anatase TiO2 with 1 B for Ti and 1 F for O in 16 formula units, lowest arrangement found, stress-free, space group P1, the ideal anatase cell's axes a ≤ b, single domain at 0 K and fixed strain; DFT (PBEsol) (remark: the same calculation in r2SCAN+rVV10 missed its lab check; the cell is polar, so this may be a frozen ferroelectric's response); permittivity between fields of ±1 MV/cm (along a) 58.7; polarization induced by 1 MV/cm (along a, in the stiffer sense) 5.01 μC/cm²; energy density stored at 1 MV/cm (along a, in the stiffer sense) 2.47 J/cm³; polarization induced by 1 MV/cm (along a, in the softer sense) 5.22 μC/cm²; energy density stored at 1 MV/cm (along a, in the softer sense) 2.60 J/cm³
SnO2 (P42/mnm) with Mn on 4.17% of the Sn sites (1.1×10²¹ cm⁻³), periodic array of neutral dopants, at the undoped r2SCAN lattice, no spin-orbit coupling; HSE06 on r2SCAN geometries (remark: not checked against measurements); magnetic moment per dopant 3 μB; magnetic moment on Mn 3.06 μB; magnetic moment on Mn's neighbors -0.14 μB
hydrogen-passivated (2×1) reconstruction of the germanium (001) surface, outside the reaction site, reaction GeH3CH3(g) → GeH2CH3* + H* (dissociative adsorption) at the two atoms of one dimer (bare Ge and bare Ge), 2.56 nm² slab cell; r2SCAN+rVV10; zero-point correction to the activation barrier (from the adsorbed state) -0.04 eV; zero-point correction to the transition-state energy (relative to the separated reactants) -0.03 eV; zero-point correction to the adsorption energy before reaction 0.01 eV; zero-point correction to the reaction energy (from the separated reactants to the product) 0.02 eV
monoclinic hafnium dioxide, complex of a substitutional Si impurity at the Hf site and a substitutional W impurity at the Hf site, charge +2, atom: Si with 4 O at 1.64 to 1.72 Å, part of the defect; DFT (r2SCAN); Bader charge of Si (ground state) 3.16 e
bare α-Al2O3(0001), Ti atom (bonded to 4 I, and to 3 O of the surface) of intact adsorbed TiI4, coverage 0.73 per nm²; r2SCAN+rVV10 (remark: partly dissociated, with a bond stretched by over 18%; at best metastable, as a reacted form is lower); shortest bond length Ti-I 2.73 Å; longest bond length Ti-I 3.14 Å; shortest bond length Ti-O (to the surface) 1.97 Å; longest bond length Ti-O (to the surface) 2.17 Å; height above the adsorbate-free surface's top heavy atom 1.4 Å
α-gallia [No. 167], substitutional N impurity at the O site, q = +5, N displaced from the lattice site on relaxation, similar to a vacancy–interstitial complex; DFT (r2SCAN); displacement of N from the lattice site 1.58 Å
amorphous phase of In-Ga-Zn-O with 1:2:1 cation stoichiometry, Zn atom (bonded to 5 O; 2.76 Å from the defect) at interstitial H (charge -1; as a hydroxyl; nearest metals In at 2.5 Å, Zn at 2.6 Å, In at 2.7 Å, In at 2.7 Å and Zn at 2.8 Å); HSE06 on r2SCAN geometries (remark: such values missed their lab check; a learned potential made the glass; it may ionize in a larger cell; metals trap two of the electrons, and in HSE06 such forms are almost never as stable as charge +1; includes a lasting rearrangement of the glass); quadrupole coupling C_Q of ⁶⁷Zn 27.7 MHz
β-Si3N4(0001) with 6.0 NH2 and 6.0 NH per nm², band of the Mo-N stretch of N bonded to two C and Mo (mixed with the skeletal bend at C bonded to three C and N; the lower in wavenumber of 2 such; one mode per cell) at the reacting site after the step N-H* + Mo(NtBu)2(NMe2)2 → N-Mo(NtBu)2(NMe2)* + HNMe2, 1.5 nm² cell; r2SCAN+rVV10 (remark: the product may have lower forms); mean length of the stretching bonds 1.968 Å; Cartesian force constant between the bond's two atoms (along the bond) 17.6 eV/Å²
clean TiN(100) surface after addition of 16.8 H/nm², recoil ejection of NH3 from the surface, NH3 recoiling as a unit along the outward normal, bound to the surface by 1 N–Ti bond, its N initially 0.49 Å below the uppermost atom, 0.71 nm² supercell at 0 K; r2SCAN molecular dynamics (remark: not checked against measurements); outward kinetic energy left to the NH3 once it has escaped (estimated after a recoil of 2.438 eV) 0.88 eV
pristine GaN(10-10), ordered monolayer of the phosphonic acid C6H7O3P (R-PO(OH)2 → RPO3H* + H*, R = phenyl, H* on a surface anion), molecules packed at 3.04 per nm², 1 to a cell; optB88-vdW on rev-vdW-DF2 geometries (remark: this kind of calculation missed its lab check; such changes were mostly too negative; protons moved, so the layer isn't quite the equation's product); change in work function on coating (the step in the vacuum level, with no band bending) 0.30 eV
the reaction Rh(Cp)* → Rh* + (Cp)* on Rh(100); harmonic transition-state theory on optB88-vdW//rev-vdW-DF2 (remark: the same calculation in rev-vdW-DF2 missed its lab check on barriers); log10 of the forward rate constant in s⁻¹ (200 °C) 5.3; log10 of the forward rate constant in s⁻¹ (300 °C) 6.4; log10 of the forward rate constant in s⁻¹ (400 °C) 7.2; log10 of the backward rate constant in s⁻¹ (300 °C, per site at unit coverages) 3.1
Ni(tmeda)Cl2* + Al(CH3)2* → Ni(tmeda)Cl* + Al(CH3)2Cl* on Al-terminated Ni2Al3(10-11), tmeda: tetramethylethylenediamine; rev-vdW-DF2 (remark: a lower path, on which other bonds change too, may exist; a much lower path may exist); Ni-Cl distance in the transition state (breaking bond) 3.15 Å; Cl-Al distance in the transition state (forming bond) 3.69 Å; magnitude of the transition state's imaginary frequency (rigid slab) 39 cm-1; net Bader charge on the adsorbate in the transition state -2.79 e; zero-point correction to the forward barrier -0.03 eV